DFT results

Formula; Case; Method; Remark; Result
a free-standing (110) film of 8 cation layers cut from monoclinic (P21/c) Hf0.5Zr0.5O2; Hf and Zr in alternate planes, at +3% biaxial strain, bare; r2SCAN+rVV10; not checked against measurements; "mean bond length of O bound to 2 cations (at the surface) 1.99 Å; mean Bader charge of O bound to 2 cations (at the surface) -1.25 e; mean bond length of O bound to 3 cations (at the surface) 2.13 Å; mean Bader charge of O bound to 3 cations (at the surface) -1.32 e"
slab model of the monoclinic ZrO2 (-111) surface (P21/c, free-standing, 4 cation layers); zero adsorbate coverage; r2SCAN+rVV10; not checked against measurements; "mean bond length of O bound to 2 cations (at the surface) 1.98 Å; mean Bader charge of O bound to 2 cations (at the surface) -1.21 e; mean bond length of O bound to 3 cations (at the surface) 2.15 Å; mean Bader charge of O bound to 3 cations (at the surface) -1.34 e; mean bond length of O bound to 4 cations (at the surface) 2.20 Å; mean Bader charge of O bound to 4 cations (at the surface) -1.37 e"